VCo2Si (space group Fm-3m), (110) surface, 8.0 Å film
functional: PW91
magnetization M: 0.27 μB per atom

BiTeI (space group P63mc), sheet, 2 layers
functional: PBE+D3(BJ)
remark: doubtful
EA: 3.82 eV

ScInN2(110) (space group P4/mmm, No. 123), t_film = 6.8 Å
functional: CHGNet 0.3.0 (machine-learned potential)
surface energy per unit area: 0.33 J/m²

Cd4S3Se (space group Cm, No. 8)
functional: PBE+D3
atomic volume: 26.2 A^3/atom

In2Ga2AlP5(11-20) (space group R3m, No. 160), t_film = 6.0 Å
functional: PBEsol
EA: 4.93 eV

GeSi4C5 (space group I-4, No. 82), Ga dopant on a Ge site (Ga_Ge), 1/4 substitution
functional: optB88-vdW
remark: doubtful: it includes the strain energy of another functional's geometry
substitution energy E_sub: 1.06 eV

C40 CrSi2(0001) (space group P6222, No. 180), t_film = 6.4 Å
functional: PBE
remark: doubtful
mean nearest-neighbor separation: 2.421 Å
distance between the top and bottom atomic planes of the slab: 4.362 Å
minimum interatomic distance: 2.347 Å

Fe2As(001) (space group P4/nmm, No. 129), t_film = 11.6 Å
functional: PBE
magnetization M: 1.08 μB per atom

Mo4Se3S5 (space group Cm, No. 8), neutral antisite Se on the Mo sublattice (Se_Mo) (site 1 of 4), relative to the pure elements, supercell of 24 atoms
functional: r2SCAN+D3(BJ)
ΔE_f: 6.22 eV

cubic antiperovskite Li3OCl
functional: SCAN
calculated largest energy gap near the Fermi level: 5.567 eV
calculated energy gap between occupied and unoccupied states: 5.567 eV

Zr2S3Te (space group P3m1, No. 156), I dopant on a S site (I_S) (site 1 of 3), +3% biaxial strain in the (0001) plane (indexed on the ordered cell), 1 in 12
functional: r2SCAN
remark: doubtful: the average over energy may be far from the value at the Fermi level itself, and can even change the other way
density of states within about 0.4 eV of the Fermi energy: 0.360 states/eV per atom

Li2AgIn (space group F-43m, No. 216), neutral antisite Li on the In sublattice (Li_In), supercell size: 32 atoms
functional: r2SCAN
mean outward relaxation of the nearest neighbours around the defect: -0.035 Å
largest displacement of a host atom: 0.083 Å

Rb2O6IBr (space group R3m, No. 160)
functional: SevenNet-l3i5 (machine-learned potential)
heat of formation: -0.82 eV atom⁻¹

MgZn5O6 (space group P1, No. 1), Cu dopant on a Zn site (Cu_Zn) (site 5 of 5), 1/10 substitution
functional: PBE
length of lattice vector a: 3.283 Å
b-axis length: 5.269 Å
c-axis length: 8.717 Å
⟨d⟩ from the doped site to its 4 NNs: 2.012 Å
atomic volume change ΔΩ/Ω_0: -0.148 %

CrN (space group I4/mmm, No. 139), S dopant on a N site (S_N), 1/16 substitution
functional: HSEsol
total spin moment per cell: 0.116 μ_B
max. atomic spin moment m_s: 2.416 μ_B

Al3GaO6 (space group R3, No. 146)
functional: PBEsol+D3(BJ)
remark: doubtful: it includes the strain energy of another functional's geometry
heat of formation: -2.88 eV atom⁻¹

SnGeTi2O8 (space group Pmmm)
functional: PBEsol
atomic volume: 10.6 A^3/atom

Hf5CN4 (space group I4/m), neutral Hf vacancy (next to 2 C and 4 N), 30-atom cell, from the pure elements
functional: PBEsol
ΔE_f: 3.82 eV

HfWO5 (space group Pm, No. 6)
functional: RPBE
remark: doubtful: the average over energy may be far from the value at the Fermi level itself, and can even change the other way
density of states within about 0.4 eV of the Fermi energy: 0.043 states/eV per atom

ZnCd3Te4 (space group P-43m, No. 215)
functional: PBEsol
calculated density: 5.821 g/cm3
mean nearest-neighbor separation: 2.708 Å
length of lattice vector a: 6.386 Å
average nearest-neighbor distance around Zn (CN = 4): 2.650 Å
average nearest-neighbor distance around Cd (CN = 4): 2.806 Å

PdNiSi2 (space group Pmn21, No. 31)
functional: r2SCAN
density of states within about 0.2 eV of the Fermi energy: 0.284 states/eV per atom

6R-CaSi2
functional: RPBE
density of states within about 0.4 eV of the Fermi energy: 0.178 states/eV per atom

Cu3Al (space group Pmmn), (001) surface, 9.0 Å film
functional: PBE+D4
work function φ: 4.50 eV

LaNiBP(100) (space group P4/nmm, No. 129), t_film = 12.1 Å
functional: PBEsol
surface energy per unit area: 1.23 J/m²

Ru2Ir, (0001) surface slab, ~13 Å thick ({111} of the parent cubic lattice), outermost Ru replaced by Ag
functional: PBEsol
calculated electronic band gap: 0.00 eV

Mn3Pt(0001) (space group P63/mmc, No. 194), t_film = 4.0 Å
functional: MACE-MPA-0 (machine-learned potential)
surface energy per unit area: 1.56 J/m²

BeTiB(11-20) (space group P-6m2, No. 187), t_film = 4.9 Å
functional: PBE
surface energy per unit area: 3.36 J/m²

laurionite-type HPbOBr(100), t_film = 7.3 Å
functional: r2SCAN
surface energy per unit area: 0.36 J/m²

VSe2 (space group P-3m1, No. 164), freestanding sheet, 1 ML
functional: PBE+D3(BJ)
remark: not the ground state
cleavage energy: 0.61 J/m²

Na6AgAuO2 (space group Fm-3m)
functional: r2SCAN
heat of formation: -0.85 eV atom⁻¹

Al5InP6(010) (space group Cm, No. 8), t_film = 11.7 Å
functional: PBEsol
EA: 4.53 eV

Mg2Pb (space group Fm-3m), (111) surface, 15.9 Å film
functional: PW91
remark: doubtful: it includes the strain energy of another functional's geometry
surface energy per unit area: 0.39 J/m²